First-principles data

HfZrO4 [P-4m2]
functional: DFT-PBEsol
minimum optical phonon frequency ω_min at the Γ point (imaginary modes negative): 98.33 cm⁻¹
ε_∞ (isotropic average): 5.365

hexagonal Lu2O3, -1.5% equibiaxial strain in (0001)
functional: DFT-PBEsol
minimum optical phonon frequency ω_min at the Γ point (imaginary modes negative): 100.5 cm⁻¹

In2AlSb2As [P3m1], +2.4% equibiaxial strain in (0001)
functional: DFT-PBEsol
minimum optical phonon frequency ω_min at the Γ point (imaginary modes negative): 32.44 cm⁻¹

GaAlAs2 [P3m1]
functional: DFT (LDA)
minimum optical phonon frequency ω_min at the Γ point (imaginary modes negative): 61.80 cm⁻¹